Simulation summary

When wurtzite ZnO doped with 25% Be on the cation sites ((0001) film, biaxial strain ε = -2%, one quasi-random cation arrangement in a Zn36Be12O48 cell) is calculated with r2SCAN+rVV10 (remark: not checked against measurements; linear only in small strains), the thickness-mode electromechanical coupling coefficient kt² is 1.5 %.

When an ordered monolayer of the thiol C12H26S (R-SH → RS* + ½ H2, R = dodecyl) on pristine (111) facet of Rh is calculated with r2SCAN+rVV10 on rev-vdW-DF2 geometries (remark: not checked against measurements; a small difference, which magnifies errors), the ΔE_rxn per additional molecule for a coverage change from 4.02 to 4.60 nm⁻² (exothermic if negative) is -2.7 eV and the ΔE_rxn per additional molecule for a coverage change from 4.60 to 5.36 nm⁻² (exothermic if negative) is -1.6 eV.

When the reaction H(g) + Cl* → HCl(g) (abstraction by a radical) at a surface Ge atom next to Ge on Cl-terminated Si(001)-(2×1) (lateral cell area of 2.36 nm²) is calculated with r2SCAN+rVV10 (remark: this method missed its lab check on barriers), the activation energy from the adsorbed state is 0.07 eV, the saddle-point energy relative to the separated reactants is 0.00 eV, the reverse barrier from the adsorbed products is 1.17 eV and the overall barrier height, largest energy difference between any state and a later, higher one, counting desorption is 0.27 eV.

When InGaZnO4 (R3m) with Si on 11.1% of the Ga sites (1.4×10²¹ cm⁻³) (crystal with Ga and Zn in separate layers, periodic array of neutral dopants, at the undoped r2SCAN lattice, no spin-orbit coupling) is calculated with LAK on r2SCAN geometries (remark: the same calculation in HSE06 missed its lab check), the m_opt,∥c (undoped host, RBA, matched electron concentration) is 0.518 m₀ and the free-carrier optical mass for light polarized perpendicular to c (rigid-band host, equal electron concentration) is 0.444 m₀.

We ran rev-vdW-DF2//r2SCAN+rVV10 on β-Si3N4(0001) with 6.0 NH2 and 6.0 NH per nm², after adsorbing 2.7 HF per nm² (1.50 nm² cell) and found that its change in vacuum level on surface modification, aligned to the potential in the slab interior is 0.49 eV.

When the gas-phase ion-pair formation e⁻ + InMe3(C2H4) → InMe2(C2H4)⁺ + CH3⁻ + e⁻ is calculated with B2GP-PLYP-D3(BJ)//ωB97X-D3(BJ) (remark: not checked against measurements), the reaction threshold energy from thermochemistry at 0 K is 8.10 eV.

When a (110)-cut slab of B1-AlN (Fm-3m) with 7 cationic layers and vacuum on both sides (unpassivated) is calculated with r2SCAN+rVV10 (remark: not checked against measurements), the average surface M–N_4c bond length is 1.97 Å and the mean Bader charge qB of μ_4-N at the surface is -2.27 e.

When the second transition state in the aqueous cleavage of the Si-N bond of Si(NH2)3-N(SiH3)2 (a cluster model of silicon nitride) by water (3 further explicit waters, in pure water, associative path; at this point: H transfer) is calculated with ωB97M-V/SMD//B3LYP-D4, the Si(central)–N(leaving) Wiberg index is 0.44, the intrinsic atomic orbital partial charge on the central silicon atom is 1.71 e and the IAO atomic charge on the departing N atom is -1.16 e.